Computed values

formula	symmetry	system	functional	remark	result	experimental value
Mn3Sb	Cmcm	-	r2SCAN	-	shear modulus 34 GPa; Young's modulus 88 GPa	-
SrBi₂O₆	P3̄1m	-	r2SCANh	-	net magnetic moment 0.0 μB per atom	-
TmTh₂Pt₂AgSn₃	P3m1	carriers: holes	PBEsol, with HSE06's band energies	-	hole mobility from full matrix elements, along the best axis 490 cm²/(V s); hole mobility in the basal plane, where the crystal is tetragonal, trigonal or hexagonal 490 cm²/(V s); hole mobility along c, where the crystal is tetragonal, trigonal or hexagonal 220 cm²/(V s); weighted hole mobility, the mobility times the density-of-states mass to the power 3/2 280 cm²/(V s); momentum relaxation time of holes 96 fs; size of the Seebeck coefficient with 10¹⁸ holes per cm³, by that model 420 μV/K	-
wurtzite BP	P63mc	-	r2SCAN	-	bulk modulus 170 GPa	BP (F-43m): bulk modulus 172 GPa
Bi2O3	P-421c	wavelength: 355, thickness: 2000, diameter: 50, bias: 3, gap: HSE06, bands: semilocal	a photodiode's simulation (drift-diffusion, with HSE06's gap and AMSET on r2SCAN's bands)	-	photodiode bandwidth 2.47 GHz; quantum efficiency at 355 nm 100 %; bandwidth-efficiency product 2.47 GHz; saturation current density 411.7 A/cm²	-
LiNi4O5	C2/m	-	r2SCAN	-	net magnetic moment 0.0 μB per atom	-
calcite lutetium orthoborate	-	-	r2SCAN	without LO-TO splitting	highest zone-center phonon frequency 1248 cm⁻¹	-
Li₄C₃	C2/m	-	r2SCAN+rVV10	-	volume 10 Å³ per atom	-